Calculations on Ti3Mo2Ni [P4/mmm] with r²SCAN yield an enthalpy of formation of -0.18 eV atom⁻¹.
Calculations on Mg substituting for Ga (site 2 of 7) in Ga7AlN8 [P3m1] (14.3% Mg) with GGA-PBEsol (remark: doubtful: the moment doesn't fit the electron count, so bands are partly filled on this k-mesh) yield a total spin moment ms of the cell of 0.760 Bohr magnetons and a maximum atom-resolved spin moment of 0.579 Bohr magnetons.